a (001)-oriented cementite-type Cr3C surface (11.2 Å slab) was studied in DFT (PBEsol), where its work function Φ equals 4.62 eV. Within DFT (PBEsol), a (101)-oriented ordered Ta0.5Nb0.5C surface (I41/amd) (4.0 Å slab) is found to have a work function Φ of 3.37 eV. a (11-20)-oriented Co4 Fe1 Ni1 surface (P3m1) (6.1 Å slab) was studied in hybrid DFT (HSE06) (remark: doubtful: the run may have ended in a false, metastable or unconverged electronic or spin state), where its work function Φ equals 4.21 eV. The point defect Bi_Sb in a sheet of Sb1 Se2 (1-in-12 replacement) was studied in r2SCAN+rVV10, where its work function Φ equals 5.48 eV.